HSE06 gives the Si<sub>Hf</sub>–H<sub>i</sub> pair in ordered Hf<sub>0.5</sub>Zr<sub>0.5</sub>O<sub>2</sub> (space group Pc) (polar orthorhombic phase, Hf and Zr in alternate (001) planes, charge 0, spin 1/2, about C1 symmetry, nucleus: Zr with 7 O at 2.09 to 2.31 Å, 3.3 Å from the atom with the most spin) (remark: this charge is never the stable one; the isotropic part is numerically unsure by about 3 MHz; the isotropic part lacks core polarization) an isotropic ⁹¹Zr HFCC of -5.10 MHz. HSE06 predicts that Nb on Hf's site next to Zr on Hf's site in monoclinic HfO2 (space group P21/c) (charge 0, spin 1/2, about C1 symmetry, nucleus: Zr with 7 O at 2.04 to 2.27 Å, part of the defect, 3.92 Å from the atom with the most spin) (remark: hardly checked against measurements for such a metal; the isotropic part lacks core polarization) has a b(⁹¹Zr) (axial hf coupling, A∥ = a + 2b) of -0.53 MHz.